DFT results

Task: estimate the SevenNet-l3i5 (machine-learned potential) result for FeCo8 (space group I4/mmm) (+2% uniaxial strain along [110], other dimensions held).
Answer: elastic strain energy 2.497 meV/atom and axial stress under uniaxial loading (tensile positive) 3.766 GPa

Q: What does rev-vdW-DF2 give for gamma-InSe (space group R3m) (-1.2% biaxial strain in the (10-10) plane)?
A: The elastic strain energy is 1.450 meV/atom and the direction-averaged in-plane stress σ_ip (positive for tension) is -0.641 GPa.

Q: What does PET-OMAD-S (machine-learned potential) give for Al1 As1 Ga4 P4 (space group Imm2) (+2.25% shear strain between [100] and [010])?
A: The elastic strain energy is 0.957 meV/atom and the shear stress component is 0.657 GPa.

Task: estimate the SevenNet-0 (machine-learned potential) result for Sc4TeS2 (space group Cmcm) (+0.5% biaxial strain in the (010) plane).
Answer: elastic strain energy 0.175 meV/atom and direction-averaged in-plane stress σ_ip (positive for tension) 0.272 GPa

Q: What does DFT (PBEsol) give for Ag2 Cl6 K1 P1 (space group R3) (+1% biaxial strain in the (0001) plane)?
A: The elastic strain energy is 0.339 meV/atom and the direction-averaged in-plane stress σ_ip (positive for tension) is 0.198 GPa.

Q: What does MACE-MPA-0 (machine-learned potential) give for C1 Nb2 (space group P3̄m1) (+2% biaxial strain in the (11-20) plane, other dimensions held)?
A: The elastic strain energy is 16.33 meV/atom and the direction-averaged in-plane stress σ_ip (positive for tension) is 8.684 GPa.

Q: What does r²SCAN+D3(BJ)-ATM give for C₄H₁₀N₂O₄ (space group Pccn) (+2% biaxial strain in the (010) plane)?
A: The elastic strain energy is 0.553 meV/atom and the direction-averaged in-plane stress σ_ip (positive for tension) is 0.509 GPa.

Task: estimate the r2SCAN meta-GGA result for Ba4Hf3S10 (space group I4/mmm) (+3.6% shear strain between [100] and [001]).
Answer: elastic strain energy 3.022 meV/atom and shear stress component 1.035 GPa

Task: estimate the DFT (PBEsol) result for CaMn2P2 (space group I4/mmm) (+1% biaxial strain in the (001) plane).
Answer: elastic strain energy 2.400 meV/atom and direction-averaged in-plane stress σ_ip (positive for tension) 2.398 GPa

Task: estimate the PET-OMat-S (machine-learned potential) result for Hf2Fe7 (space group C2/m) (+1.12% shear strain between [100] and [010]).
Answer: elastic strain energy 0.273 meV/atom and shear stress component 0.593 GPa

Task: estimate the r2SCAN meta-GGA result for beta-CuCNS (space group R3m) (-1% biaxial strain in the (10-10) plane).
Answer: elastic strain energy 1.640 meV/atom and direction-averaged in-plane stress σ_ip (positive for tension) -1.361 GPa

Task: estimate the MACE-MPA-0 (machine-learned potential) result for As5 Hf2 P1 Y4 (space group Cm) (+1.2% uniaxial strain along [010]).
Answer: elastic strain energy 1.288 meV/atom and axial stress under uniaxial loading (tensile positive) 1.529 GPa

Q: What does r2SCAN meta-GGA give for wolframite-type MgWO4 (space group P2/c) (-0.5% uniaxial strain along [010])?
A: The elastic strain energy is 0.196 meV/atom and the axial stress under uniaxial loading (tensile positive) is -0.917 GPa.

Task: estimate the EAM (force field) result for Ta (space group Im-3m) (+1% biaxial strain in the (111) plane).
Answer: elastic strain energy 3.758 meV/atom and direction-averaged in-plane stress σ_ip (positive for tension) 3.443 GPa

Q: What does r2SCAN meta-GGA give for Bi2 Ge3 O9 (space group P6₃/m) (+0.5% biaxial strain in the (0001) plane)?
A: The elastic strain energy is 0.120 meV/atom and the direction-averaged in-plane stress σ_ip (positive for tension) is 0.528 GPa.

Task: estimate the EAM (force field) result for Ag3 Pt1 (space group Pm3̄m) (+1.2% shear strain between [001] and [110]).
Answer: elastic strain energy 0.460 meV/atom and shear stress component 0.771 GPa

Q: What does PET-OMAD-S (machine-learned potential) give for Ga2 Ir3 Sr1 (space group P6/mmm) (+3.38% shear strain between [1-100] and [11-20])?
A: The elastic strain energy is 4.733 meV/atom and the shear stress component is 2.596 GPa.

Q: What does DFT (PBEsol) give for trirutile MgBi₂O₆ (+1.5% uniaxial strain along [110])?
A: The elastic strain energy is 1.825 meV/atom and the axial stress under uniaxial loading (tensile positive) is 3.446 GPa.

Q: What does DFT (PBEsol) give for Al3 As2 Ga3 Sb4 (space group P3m1) (-2.4% biaxial strain in the (10-10) plane)?
A: The elastic strain energy is 11.74 meV/atom and the direction-averaged in-plane stress σ_ip (positive for tension) is -2.849 GPa.

Task: estimate the r2SCAN meta-GGA result for Cu2HgSnS4 (space group I-42m) (-3% biaxial strain in the (001) plane).
Answer: elastic strain energy 9.355 meV/atom and direction-averaged in-plane stress σ_ip (positive for tension) -2.305 GPa

Task: estimate the EAM (force field) result for PdPt4 (space group C2/m) (+1% uniaxial strain along [010]).
Answer: elastic strain energy 0.857 meV/atom and axial stress under uniaxial loading (tensile positive) 1.802 GPa

Task: estimate the PET-OMAD-S (machine-learned potential) result for gamma-Si₃N₄ (space group Fd3̄m) (+1.6% uniaxial strain along [110], other dimensions held).
Answer: elastic strain energy 4.430 meV/atom and axial stress under uniaxial loading (tensile positive) 10.46 GPa

Task: estimate the PET-OMat-S (machine-learned potential) result for ordered In₀.₇₅Ga₀.₂₅P (space group Amm2) (+2.25% biaxial strain in the (001) plane, other dimensions held).
Answer: elastic strain energy 10.37 meV/atom and direction-averaged in-plane stress σ_ip (positive for tension) 2.790 GPa

Q: What does SCAN give for Al1 Pt2 Ti1 (space group P4/mmm) (-3% biaxial strain in the (001) plane) (remark: doubtful)?
A: The elastic strain energy is 19.38 meV/atom.